Calculated properties

rhombohedral InGaAl2O6 (space group R3) by GGA-PBEsol => electron effective mass 0.30 electron masses
Ta2O5 (space group Pmmn) by GGA-PBEsol => electron effective mass 0.44 electron masses
tetragonal PbZrO2Br2 (space group P4mm) by r2SCAN+rVV10 => electron effective mass 1.19 electron masses
PbCdS2 (space group P3m1) by GGA-PBE => electron effective mass 0.42 electron masses